Simulation summary

r2SCAN on r2SCAN+rVV10 geometries gives reacted iPrOH (split into C3H7O (on Ti) and H (on Ti)) on bare Ti(0001) (coverage 0.84 per nm²) (remark: other products may be lower) a work function with the adsorbate of 3.81 eV.

RPBE on rescaled rev-vdW-DF2 geometries gives subsurface interstitial O under the Ru(10-10) surface (the most weakly bound atom of an adsorbed layer of 4.3 O atoms/nm² (3 per cell), with the others left on the surface, most stable site up to 2.15 Å deep) (remark: the same calculation in rev-vdW-DF2 missed its lab check on pure metals) an energy relative to O on the surface of 3.39 eV.

r2SCAN+rVV10 predicts that the band of the antisymmetric C-H stretch of CH3 bonded to C (3 modes per cell) at the reacting site after the step O-H* + AlEt3 → O-AlEt2* + C2H6 on hydroxylated monoclinic HfO2(-111) with terminal and bridging OH densities of 2.3 and 2.3 nm⁻² respectively (cell covering 1.3 square nanometres) (remark: not checked against measurements; the product may have lower forms) has an infrared intensity (per cell, field normal to the surface) of 68 km/mol.

r2SCAN ΔSCF on r2SCAN+rVV10 geometries gives an O atom (in C10H10O3Sc; bonded to 2 O) of the adsorbed product of the step O-Sc(C5H5)2* + O3 → O-Sc(C5H5)(C5H5O3)* (earlier: ScCp3 binds at O-H and loses Cp as CpH) on α-cristobalite SiO2(101) with 4.9 single silanols per nm² (coverage 0.61 per nm²) (remark: its lab check passed, but had no case like this; the product may have lower forms) an initial-state part of the O 1s shift (relative to the substrate's own line) of 2.77 eV.

HISS predicts that an O vacancy near the interface of amorphous Al2O3 on amorphous SiO2 (0.5 Å into the amorphous Al2O3 from interface 2) (remark: one site in one model; shallow levels aren't counted; includes a wider rearrangement of the stack; a lower structure may be missing) has a stable charge with the Fermi level at the VBM of amorphous Al2O3 of 2 e and a stable charge with the Fermi level at the CBM of amorphous Al2O3 of 0.00 e.

r2SCAN gives K on Au's site in Au in Fm-3m (remark: not checked against measurements) a solution energy (against bulk K) of 0.60 eV.

r2SCAN predicts that an O atom (bonded to 2 Ga and 1 Zn; 3.44 Å from the defect) at interstitial H (charge +1; as a hydroxyl; nearest metals Ga at 2.3 Å, Zn at 2.3 Å, Ga at 2.4 Å, Ga at 2.5 Å and In at 2.8 Å) in amorphous phase of In-Ga-Zn-O with 1:4:1 cation stoichiometry (remark: not checked against measurements; a learned potential made the glass; without the cell's charged background, about 0.2 eV higher per unit of positive charge; with the core hole its sign may differ) has an initial-state O 1s binding-energy shift (relative to its element's mean in the defect-free film) of -0.08 eV and an initial-state O 1s binding-energy shift (relative to the same atom without the defect) of 0.13 eV.

r2SCAN+rVV10 gives GaMe3 adsorbed on fluorinated bixbyite Y2O3(111), with 9.3 F per nm² (undissociated, 0.52 molecules/nm²) (remark: one of several forms of this termination) a net Bader charge on the adsorbate of -0.08 e and a vacuum level shift on adsorption of 0.28 eV.

harmonic transition-state theory on RPBE//rev-vdW-DF2 gives Si2H6* dissociation to 2 SiH3* on CoSi(100) (mixed Co/Si termination) with a CO coverage of 3.4 nm⁻² (1.17 nm² of surface per periodic cell) (remark: it may split as it lands) a log10 of the forward rate constant in s⁻¹ (200 °C) of 5.4, a log10 of the forward rate constant in s⁻¹ (300 °C) of 6.5 and a log10 of the forward rate constant in s⁻¹ (400 °C) of 7.3.

r2SCAN gives BN in P6_3mc, no. 186 (hexagonal wurtzite, tensile loading parallel to [10-10], cell otherwise free to deform) a volume change (at 1% tensile strain) of 0.8 %, a volume change (at 2.5% tensile strain) of 2.1 %, a volume change (at 5% tensile strain) of 4.2 %, a volume change (at 7.5% tensile strain) of 6.4 %, a volume change (at 8.8% tensile strain) of 7.4 % and a volume change (at 10% tensile strain) of 8.5 %.

r2SCAN gives grain-boundary P in fcc Cu (Σ27 symmetric tilt, (115) plane, [1-10] axis) (one segregated atom for every 1.00 nm² of boundary) (remark: this method missed its lab check) a segregation energy from a substitutional site in bulk Cu (negative if bound) (most stable site) of -0.28 eV.

PBEsol ΔSCF on HSE06 geometries gives a Zr atom (bonded to 6 O at 1.98 to 2.21 Å; 4.4 Å from the defect's centre; 4.9 Å into the amorphous Hf0.5Zr0.5O2 from the SiO2/Hf0.5Zr0.5O2 interface nearest the channel's upper face) at interstitial H (charge +1; 4.9 Å into the amorphous Hf0.5Zr0.5O2 from the SiO2/Hf0.5Zr0.5O2 interface nearest the channel's upper face) in a stack of Hf0.5Zr0.5O2/SiO2 on Si(001) (remark: atoms' shifts narrowly missed their lab check; one small model of the interface; without the defect, a final state kept from drawing electrons into an empty level; a final state kept from drawing electrons into an empty level) a core-level Zr 3d binding-energy shift (relative to the same atom without the defect) of 0.01 eV, an initial-state part of the Zr 3d shift (relative to the same atom without the defect) of 0.03 eV and a final-state (screening) part of the Zr 3d shift (relative to the same atom without the defect) of -0.02 eV.

LAK on r2SCAN geometries gives an O atom (bonded to 2 Ga and 2 Zn; to 2 Ga and 1 Zn without the defect; 3.09 Å from the defect) at an O vacancy holding one H (charge -1; as H on metal; the missing O was bonded to 4 Zn; nearest metals Zn at 1.6 Å, Zn at 1.8 Å, Zn at 1.8 Å, Zn at 2.5 Å and Zn at 3.4 Å) in Ga-Zn-O in the amorphous phase (Ga:Zn at. ratio 1:5) (remark: such values missed their lab check; a learned potential made the glass; metals trap two of the electrons, and in HSE06 such forms are almost never as stable as charge +1) a quadrupole coupling C_Q of ¹⁷O of 3.54 MHz.

r2SCAN predicts that a Ga atom (neighbours O at 1.81, 1.85 and 1.95 Å; H at 1.55 Å; nearest metal Ga at 2.73 Å; 1.55 Å from the defect) at an O vacancy holding one H (charge +1; as H on metal; the missing O was bonded to 3 Ga; nearest metals Ga at 1.6 Å, Ga at 2.0 Å, Ga at 3.0 Å, Ga at 3.1 Å and Zn at 3.3 Å) in Ga-Zn-O in the amorphous phase (Ga:Zn at. ratio 5:1) (remark: such values missed their lab check; a learned potential made the glass; includes a lasting rearrangement of the glass) has a quadrupole coupling C_Q of ⁷¹Ga of 31.0 MHz and a field-gradient asymmetry η of 0.83.

r2SCAN+rVV10 gives the etch step (*Si)(*SiH)SiBr2 + Br2(g) → (*Si)SiBr3 + *SiHBr (Br2 breaking the Si-Si chain bond; once the site has reacted with 1 HBr) on Si(110) surface with each topmost Si atom bonded to one H atom (computational cell spanning 1.25 nm² in the surface plane) (remark: not checked against measurements; a ligand bridges two atoms, which the equation doesn't show) a reaction energy (from the separated reactants to the product) of -0.19 eV.

r2SCAN gives interstitial Rh in wurtzite GaN in P63mc (charge -1) a Bader charge of N (one atom 2.9 Å from the defect's centre) of -1.58 e, a Bader charge of N (mean over 3 atoms 3.3 Å from the defect's centre) of -1.61 e, a Bader charge of N (mean over 2 atoms 3.5 Å from the defect's centre) of -1.61 e, a Bader charge of Ga (one atom 3.6 Å from the defect's centre) of 1.60 e and a Bader charge of Ga (one atom 3.7 Å from the defect's centre) of 1.60 e.